Relaxed structures from a DFT study of the reaction Ti(NMe2)3* → Ti(NMe2)2* + NMe2* (further dissociation; following Ti(NMe2)4 → Ti(NMe2)3* + NMe2*; the grafted Ti is bonded to three N of the surface) on bare β-Si3N4(0001)

They can include metastable forms, forms that only their symmetry keeps from distorting, and reference structures, such as a clean host or a free molecule. Many lattices were held, and may come from another functional. Learned potentials proposed many of the starting structures, and made any amorphous part.

A slab (8 C, 42 H, 64 N, 45 Si and 1 Ti atoms), relaxed in r2SCAN+rVV10 with the first 60 atoms held:
160
Lattice="13.1581 0 0 -6.5791 11.3953 0 0 0 25" pbc="T T F"
H 10.907 0.976 6
H 6.859 1.361 6
H 1.971 1.461 6
H 4.328 4.775 6
H 0.28 5.159 6
H 8.55 5.26 6
H -2.251 8.573 6
H 6.859 8.958 6
H 1.971 9.058 6
H 4.546 1.866 6.36
H -0.657 2.727 6.36
H 9.269 3.005 6.359
H -2.033 5.664 6.36
H 5.922 6.525 6.36
H 2.689 6.803 6.359
H 4.546 9.463 6.36
H -0.657 10.323 6.36
H -3.89 10.602 6.359
N 8.772 0 7.197
Si 10.487 0.212 7.197
Si 7.731 1.379 7.197
Si 1.52 2.207 7.197
N -0.203 2.392 7.197
N 4.609 2.426 7.197
N 8.752 2.779 7.197
N 2.193 3.798 7.197
Si 3.908 4.011 7.197
Si 1.152 5.177 7.197
Si 8.099 6.006 7.197
N -1.97 6.225 7.197
N 6.376 6.191 7.197
N 2.173 6.577 7.197
N -4.386 7.597 7.197
Si -2.672 7.809 7.197
Si 7.731 8.975 7.197
Si 1.52 9.804 7.197
N -0.203 9.989 7.197
N 4.609 10.023 7.197
N -4.406 10.375 7.197
N 4.386 0 8.649
N 10.985 1.02 8.649
N 1.97 1.372 8.649
N 6.783 1.406 8.649
Si 5.059 1.591 8.649
Si -1.152 2.42 8.649
Si 9.251 3.586 8.649
N -2.193 3.799 8.649
N 4.406 4.818 8.649
N 0.203 5.205 8.649
N 8.549 5.171 8.649
Si -1.52 5.389 8.649
Si 5.427 6.218 8.649
Si 2.672 7.384 8.649
N 4.386 7.597 8.649
N -2.173 8.617 8.649
N 1.97 8.969 8.649
N 6.782 9.003 8.649
Si 5.059 9.188 8.649
Si -1.152 10.017 8.649
Si -3.908 11.183 8.649
Si 10.478 0.209 10.092
Si 7.736 1.39 10.066
Si 1.525 2.225 10.079
N -0.206 2.367 10.102
N 4.653 2.417 10.113
N 8.74 2.808 10.106
N 2.208 3.821 10.104
Si 3.935 3.992 10.072
Si 1.176 5.205 10.056
Si 8.081 6 10.068
N -1.926 6.208 10.112
N 6.351 6.156 10.113
N 2.164 6.62 10.107
N -4.37 7.581 10.1
Si -2.647 7.789 10.115
Si 7.74 8.961 10.093
Si 1.496 9.796 10.117
N -0.232 9.963 10.106
N 4.638 10.033 10.104
N -4.424 10.388 10.095
N 2.182 11.394 10.112
N 10.846 1.101 11.525
N 6.767 1.289 11.523
N 2.138 1.481 11.488
N 4.333 4.855 11.537
N 0.22 5.081 11.521
N 8.635 5.203 11.527
N 6.794 8.82 11.521
Si 5.04 1.572 11.638
Si -1.126 2.356 11.595
Si 9.254 3.565 11.633
Si -1.507 5.371 11.604
Si 5.422 6.238 11.642
Si 2.669 7.416 11.619
N -2.22 8.617 11.599
N 2.013 9.019 11.588
Si 5.116 9.216 11.581
Si -1.162 10.008 11.606
Si -3.974 11.215 11.571
N -2.156 3.771 11.683
N 4.385 7.643 11.661
N -2.239 11.364 11.672
Si 7.944 1.374 12.736
Si 1.384 5.211 12.734
Si 7.943 6.174 12.732
Si 3.862 3.804 12.779
N -0.094 1.934 12.918
N 4.971 10.324 12.906
N -4.891 10.573 12.873
Si 10.473 0.263 13
Si 1.582 2.151 12.987
N 4.628 2.417 13.036
N 8.712 2.763 13.002
N 6.361 6.145 13.032
N -1.865 6.235 13.008
N 2.196 6.557 12.982
Si 7.701 8.966 13.012
N -0.209 9.95 12.991
N -4.373 7.581 13.121
Si -2.627 7.737 13.052
Si 1.445 9.764 13.066
N 2.186 3.794 13.231
N 2.189 11.354 13.174
Ti 6.521 11.387 13.694
H 11.226 3.04 14.075
H -2.469 10.52 14.103
H 2.015 1.373 14.179
H 3.934 8.782 14.294
N 11.106 0.949 14.52
N 1.851 8.926 14.548
N -2.273 8.474 14.587
C 6.897 9.079 14.757
C 11.057 2.371 14.91
H 3.148 7.318 14.897
C 3.143 8.412 14.945
H 5.985 8.479 14.865
C -2.482 9.855 14.962
H -0.151 8.822 15.091
H 10.074 2.606 15.329
H 7.689 8.575 15.339
N 6.754 10.442 15.283
H -2.041 6.57 15.431
H 0.779 7.349 15.419
C 0.81 8.45 15.427
H -3.449 9.972 15.478
H 4.158 10.515 15.52
C 10.568 0.181 15.662
H -1.331 2.549 15.671
C -2.34 7.578 15.725
H -1.695 10.181 15.656
H 9.494 0.365 15.792
H 3.348 8.713 15.984
H -3.363 7.534 16.135
H -1.681 7.939 16.525
H 1.017 8.772 16.458
H 11.087 0.496 16.571
C 6.934 10.596 16.697
H 0.29 0.256 16.975
H -5.24 10.221 17.017
H 6.171 10.042 17.265

A slab (8 C, 42 H, 64 N, 45 Si and 1 Ti atoms), relaxed in r2SCAN+rVV10 with the first 60 atoms held:
160
Lattice="13.1581 0 0 -6.5791 11.3953 0 0 0 25" pbc="T T F"
H 10.907 0.976 6
H 6.859 1.361 6
H 1.971 1.461 6
H 4.328 4.775 6
H 0.28 5.159 6
H 8.55 5.26 6
H -2.251 8.573 6
H 6.859 8.958 6
H 1.971 9.058 6
H 4.546 1.866 6.36
H -0.657 2.727 6.36
H 9.269 3.005 6.359
H -2.033 5.664 6.36
H 5.922 6.525 6.36
H 2.689 6.803 6.359
H 4.546 9.463 6.36
H -0.657 10.323 6.36
H -3.89 10.602 6.359
N 8.772 0 7.197
Si 10.487 0.212 7.197
Si 7.731 1.379 7.197
Si 1.52 2.207 7.197
N -0.203 2.392 7.197
N 4.609 2.426 7.197
N 8.752 2.779 7.197
N 2.193 3.798 7.197
Si 3.908 4.011 7.197
Si 1.152 5.177 7.197
Si 8.099 6.006 7.197
N -1.97 6.225 7.197
N 6.376 6.191 7.197
N 2.173 6.577 7.197
N -4.386 7.597 7.197
Si -2.672 7.809 7.197
Si 7.731 8.975 7.197
Si 1.52 9.804 7.197
N -0.203 9.989 7.197
N 4.609 10.023 7.197
N -4.406 10.375 7.197
N 4.386 0 8.649
N 10.985 1.02 8.649
N 1.97 1.372 8.649
N 6.783 1.406 8.649
Si 5.059 1.591 8.649
Si -1.152 2.42 8.649
Si 9.251 3.586 8.649
N -2.193 3.799 8.649
N 4.406 4.818 8.649
N 0.203 5.205 8.649
N 8.549 5.171 8.649
Si -1.52 5.389 8.649
Si 5.427 6.218 8.649
Si 2.672 7.384 8.649
N 4.386 7.597 8.649
N -2.173 8.617 8.649
N 1.97 8.969 8.649
N 6.782 9.003 8.649
Si 5.059 9.188 8.649
Si -1.152 10.017 8.649
Si -3.908 11.183 8.649
Si 10.478 0.209 10.093
Si 7.736 1.39 10.066
Si 1.525 2.225 10.08
N -0.207 2.368 10.103
N 4.653 2.417 10.113
N 8.74 2.808 10.106
N 2.208 3.821 10.104
Si 3.935 3.992 10.072
Si 1.176 5.206 10.056
Si 8.081 6.001 10.068
N -1.926 6.209 10.111
N 6.351 6.156 10.113
N 2.164 6.62 10.107
N -4.37 7.582 10.1
Si -2.648 7.79 10.115
Si 7.74 8.962 10.093
Si 1.497 9.796 10.117
N -0.232 9.963 10.105
N 4.639 10.034 10.104
N -4.423 10.388 10.096
N 2.182 11.394 10.111
N 10.846 1.102 11.525
N 6.767 1.288 11.523
N 2.139 1.481 11.488
N 4.333 4.855 11.537
N 0.219 5.083 11.521
N 8.637 5.204 11.527
N 6.794 8.819 11.522
Si 5.04 1.572 11.639
Si -1.126 2.357 11.596
Si 9.253 3.566 11.634
Si -1.507 5.371 11.602
Si 5.422 6.237 11.642
Si 2.669 7.416 11.619
N -2.218 8.618 11.599
N 2.013 9.02 11.588
Si 5.116 9.216 11.582
Si -1.161 10.009 11.605
Si -3.974 11.215 11.572
N -2.157 3.772 11.685
N 4.385 7.643 11.66
N -2.239 11.365 11.671
Si 7.944 1.376 12.737
Si 1.384 5.211 12.733
Si 7.942 6.175 12.732
Si 3.863 3.805 12.779
N -0.094 1.934 12.918
N 4.971 10.324 12.906
N -4.891 10.572 12.873
Si 10.474 0.264 13
Si 1.583 2.151 12.987
N 4.628 2.417 13.037
N 8.711 2.765 13.004
N 6.361 6.145 13.032
N -1.864 6.24 13.005
N 2.196 6.557 12.982
Si 7.701 8.966 13.013
N -0.207 9.954 12.99
N -4.373 7.58 13.122
Si -2.628 7.742 13.055
Si 1.447 9.765 13.066
N 2.187 3.794 13.23
N 2.189 11.356 13.174
Ti 6.521 11.387 13.695
H 11.225 3.039 14.078
H -2.457 10.526 14.109
H 2.014 1.373 14.18
H 3.934 8.774 14.29
N 11.106 0.948 14.52
N 1.853 8.927 14.547
N -2.269 8.478 14.587
C 6.896 9.078 14.758
C 11.056 2.37 14.912
H 3.144 7.316 14.902
C 3.143 8.41 14.944
H 5.982 8.481 14.865
C -2.48 9.858 14.965
H -0.151 8.825 15.091
H 10.072 2.604 15.33
H 7.686 8.573 15.339
N 6.755 10.442 15.284
H -2.04 6.573 15.433
H 0.778 7.35 15.414
C 0.81 8.451 15.424
H -3.451 9.977 15.472
H 4.159 10.512 15.517
C 10.569 0.178 15.662
H -1.333 2.548 15.674
C -2.34 7.581 15.726
H -1.699 10.181 15.668
H 9.495 0.361 15.793
H 3.351 8.716 15.98
H -3.363 7.536 16.135
H -1.681 7.94 16.527
H 1.018 8.769 16.457
H 11.089 0.491 16.57
C 6.938 10.595 16.698
H 0.295 0.255 16.977
H -5.236 10.218 17.016
H 6.175 10.041 17.267
